Compound & Functional & Result \\
\hline
cubic InP(100)/tetragonal ZnSnP$_2$(100), coincidence cell 3 & r2SCAN+rVV10 & minimum film–substrate interatomic distance 2.33 Å \\
NiSi/Si(100) stack, with Hf segregated at the interface & r2SCAN & interface energy E$_{int}$ 1.13 J/m^2 \\